compound	space group	functional	modulus of elasticity in shear [GPa]	modulus of elasticity [GPa]
monoclinic PbPoO3	P21/c, no. 14	r2SCAN	21	55
monoclinic Sn4Y18Rb3Se17	C2/m, no. 12	r2SCAN	35	88
Li2Al2Ta2O9	P-3c1	r2SCAN	63	161
orthorhombic Th3Te	Pbcm, no. 57	PBEsol	24	65
MgZr2N	P63/mmc	r2SCAN	70	172
monoclinic Bi2Sr5Te2	P21/c, no. 14	r²SCAN+rVV10	18	45
HgZn2Te3	Cc	r²SCAN+rVV10	21	54
TlNbF6	R-3	r²SCAN+rVV10	12	30
hexagonal Ti2Sc3B4N3	P63mc, no. 186	r2SCAN	202	470
hexagonal AgTm6Te2	P-62m, no. 189	PBEsol	38	96
orthorhombic Ir2Ru3V	Cmcm, no. 63	r2SCAN	194	488
trigonal V2CSe2	P-3m1, no. 164	r2SCAN	35	86
trigonal Nb3YKCl13	P3, no. 143	r²SCAN+rVV10	9	23
orthorhombic Pt2CoMo3	Pmma, no. 51	PBEsol	148	381
monoclinic Zr8Ga3Si5Te8	Pm, no. 6	r2SCAN	33	78
Ga2SiTe	P-4m2	PBEsol	33	82
orthorhombic InNi2Th2	Cmmm, no. 65	r2SCAN	34	91
KCa2Ta3O10	P21/c	r2SCAN	48	122
CaHf3O7	R-3m	r2SCAN	80	205
NiHfTiO5	Pnma	r²SCAN+U	66	176
rhombohedral Bi3Pt2	R-3, no. 148	r2SCAN	25	67
monoclinic Ta8N13	C2/m, no. 12	r2SCAN	93	245
orthorhombic Al11InSb12	Pmn21, no. 31	r²SCAN+rVV10	31	79
hexagonal NbGaBa2O6	P63/mmc, no. 194	r2SCAN	85	215